Computed values

LAK on r2SCAN geometries predicts that an In atom (neighbours O at 2.07, 2.15, 2.23, 2.24, 2.25 and 2.34 Å; nearest metal Ga at 3.09 Å; 4.01 Å from the defect) at an O vacancy (charge +1; the missing O was bonded to 2 In and 1 Zn; nearest metals In at 2.1 Å, In at 2.1 Å, Zn at 2.7 Å, Zn at 3.6 Å and Zn at 3.7 Å) in amorphous InGaZnO4 of low density (5.53 g/cm³) (remark: a learned potential made the glass; it may ionize in a larger cell; this form is never the stable one in HSE06) has a spin-up minus spin-down s-electron count in the atomic PAW sphere of 0.002 electrons, a l = 1 projected spin population in the atom's PAW augmentation sphere of -0.001 electrons and a net spin of d character in the atom's projector augmented-wave sphere of 0.000 electrons.